Compound & Space group & Case & Method & Remark & Result \\
\hline
Li2CuO2 & Immm & - & r²SCAN & - & calculated smallest valence-to-conduction band separation at the same k-point 1.81 eV \\
Ga$_{2}$Co$_{3}$Zr (10$\bar{1}$4) surface & P$\bar{3}$m1, no. 164 & - & r²SCAN & on (10−14), O next to Zr, H to Co and Zr & r2SCAN E$_{act}$ for H$_{2}$O_ads dissociation 0.42 eV; r²SCAN co-adsorption energy of adjacent H$_{2}$O fragments -2.10 eV; r2SCAN saddle-point energy for H$_{2}$O dissociation -0.548 eV \\
PdTh (001) surface & Pnma, no. 62 & - & r²SCAN & - & surface energy per unit area 1.23 J m⁻² \\
In$_{2}$ZnCu$_{2}$S$_{5}$ (011) surface & C222$_{1}$, no. 20 & - & r2SCAN+rVV10 & - & surface energy per unit area 0.67 J m⁻² \\
Ti$_{4}$PbCa$_{3}$O$_{12}$ & Pm, no. 6 & - & r²SCAN & - & crystallographic density D$_{x}$ 5.13 g/cm³; decomposition energy (negative if stable) 19 meV atom⁻¹; cohesive energy 6.30 eV/atom \\
CdI2-type hafnium diselenide & - & - & an optimally tuned hybrid (PBE-based, with a spin-orbit correction) & - & calculated E$_{g}$,dir − E$_{g}$,fund (OT hybrid functional) 1.01 eV \\
C6H4B2N2SeCl6 & C2/c & Sb on Se's site & r2SCAN+rVV10, against HSE06's band edges & - & donor ionization energy ΔE$_{D}$ from the conduction band edge 1.60 eV; acceptor ionization energy ΔE$_{A}$ from the valence band edge 2.22 eV; distance of the deepest charge transition level from the closer band edge 1.00 eV \\
uranium trialuminide & Pm$\bar{3}$m, no. 221 & - & r2SCAN, from the Fermi surface & - & average Drude plasma frequency 4.83 eV \\
ZrBa$_{2}$O$_{3}$ & Immm, no. 71 & - & r²SCAN & - & volume per atom 19.2 Å^3/atom \\
Sr$_{2}$SBr$_{2}$ & P$\bar{3}$m1, no. 164 & - & r2SCAN+rVV10 & - & ΔE$_{f}$ -2.40 eV/atom \\
GaNa$_{2}$BO$_{4}$ & I$\bar{4}$, no. 82 & nonmagnetic calculation & r²SCAN & - & B$_{0}$ 108 GPa \\
PbSbO$_{2}$I & Cmcm, no. 63 & - & HSE06+D3 & - & ΔE$_{f}$ -1.14 eV/atom \\
La$_{3}$Ca$_{3}$Ge$_{4}$ & Amm2, no. 38 & - & r²SCAN & - & G 41 GPa; Young's modulus 98 GPa \\
MoZr$_{3}$N$_{6}$ & Cmc2$_{1}$, no. 36 & neutral vacancy on the N sublattice (VN) & r²SCAN & - & vacancy-induced change in total magnetic moment 1 Bohr magnetons \\
cubic BaSnO3 & Pm-3m & - & HSE06 with spin-orbit coupling where it matters, at 300 K & - & HSE06 electron DOS mass 0.21 m₀ \\
SnBa$_{3}$O$_{5}$ & P4/ncc, no. 130 & - & r²SCAN & - & volume per atom 19.2 Å^3/atom \\
IrZn4 & I4/m & (231) surface & PBEsol & - & work function Φ 4.49 eV \\
Pd48SiP15 & Cm & - & r²SCAN & - & net spin moment 0.00 μ_B/atom \\
ZrRb$_{2}$Te$_{3}$ (010) surface & P2$_{1}$/c, no. 14 & - & r2SCAN+rVV10 & - & surface energy per unit area 0.28 J m⁻² \\
Al3AsTe3 & Cm & (001) surface & r2SCAN+rVV10 & from the mean of two faces 0.4 eV apart & electron affinity at the semilocal level 4.19 eV; semilocal ionisation potential IP = E$_{vac}$ − E$_{V}$ 5.04 eV \\
MgNiSi2 & P21/m & dilute As solute & r²SCAN & - & solution enthalpy ΔH$_{sol}$ of arsenic -0.41 eV; solution energy of As at the solubility limit 1.16 eV; misfit volume of As 1.8 Å³; enthalpy of solution at saturation relative to that from the pure element 1.57 eV \\
Ti$_{3}$MgN$_{4}$ & Cmmm, no. 65 & - & r²SCAN & - & G 199 GPa; Young's modulus 477 GPa \\
MgLa$_{3}$O & Pm$\bar{3}$m, no. 221 & - & r2SCAN+rVV10 & - & crystallographic density D$_{x}$ 5.72 g/cm³; decomposition energy (negative if stable) -35 meV atom⁻¹; cohesive energy 4.80 eV/atom; electronic density of states at the Fermi level N(E$_{F}$) 0.70 per eV per atom \\
NdScO3 & Pnma & - & TASK & 4f levels left out & TASK-calculated energy separation between the lowest direct gap and the fundamental gap 0.00 eV \\